Calculations on S on As's site next to a vacancy of Ga in CuAu-I ordered InGaAs2 (P-4m2) (an ordered alloy, in its lowest form at each charge) with HSEsol (remark: not checked against measurements) yield a P_min (q = -2, EF at VBM), lowest principal value of the elastic dipole tensor Pij (P > 0 for expansion) of -9.9 eV, an elastic dipole P_mid (intermediate eigenvalue, positive for outward expansion of the crystal), charge -2, EF = VBM of -7.6 eV and an elastic dipole tensor, max. principal value (q = -2, EF at VBM, > 0 for expansion) of -5.3 eV.

With ωB97X-D3(BJ), we obtain for the gas-phase protolysis YCp3 + CH3OH → Y(CH3O)Cp2 + CpH an Y-O bond length in the first product (bond formed by the reaction) of 2.03 Å, an Y–O Mayer bond order in the first product (new bond) of 0.87, a Hirshfeld charge q(Y) in the first product of 0.65 e, a H-C distance (new bond, second product) of 1.11 Å and a Mayer bond order of the second product's new hydrogen–carbon bond of 0.92.

With DFT-r2SCAN, we obtain for HfN (Fm3̄m) (pure shear stress on the (110) plane in the [11̄0] direction) (remark: past the first instability in r2SCAN) a strain normal to the shear plane at 10.5% shear strain of 1.9 %, a strain normal to the shear plane at 14% shear strain of 3.9 %, a strain normal to the shear plane at 16.2% shear strain of 5.2 %, a strain normal to the shear plane at 17.5% shear strain of 6.0 %, a strain normal to the shear plane at 19.2% shear strain of 7.1 % and a strain normal to the shear plane at 21% shear strain of 8.0 %.

Calculations on a free-standing (100) film of 6 cation layers cut from non-polar orthorhombic (Pbcn) Hf0.5Zr0.5O2 (indexed on a 4.9 × 5.7 × 5.2 Å cell, Hf and Zr in alternate planes, with 1 × (O replaced by NH) on each face per 30 Å² cell) with HSE06 on r2SCAN+rVV10 geometries (remark: not checked against measurements; it may have no barrier to the lower form; sensitive to the arrangement of H; only metastable) yield an abs. face-to-face vacuum-level offset of 0.00 eV.